When the 197Au Mössbauer spectrum of orthorhombic CaAu2GeS4 (#23) is calculated with r2SCAN+rVV10, the quadrupole splitting (Au) is -5.07 mm/s, the field gradient Vzz (Au) is -47.8 ×10²¹ V/m² and the field gradient's asymmetry (Au) is 0.01.

When the 193Ir Mössbauer spectrum of NbWIrPt (Pmmm) is calculated with r²SCAN, the quadrupole splitting (Ir) is -1.74 mm/s, the field gradient Vzz (Ir) is -11.3 ×10²¹ V/m² and the field gradient's asymmetry (Ir) is 0.01.